Calculated properties

1. orthorhombic Ni2GeSi in Pmn21: GGA-PBE E_form -0.40 eV atom⁻¹